First-principles data

When oxygen-vacancy–nitrogen complex near the interface of an amorphous Al₂O₃ film on amorphous InGaZnO₄ (2.4 Å into the amorphous InGaZnO4 from interface 1) is calculated with hybrid DFT (HSE06) (remark: one site in one model; includes a wider rearrangement of the stack; not checked against measurements), the dissociation energy for release of a free N atom, defect charge q = +1 in both initial and final states is 3.84 eV.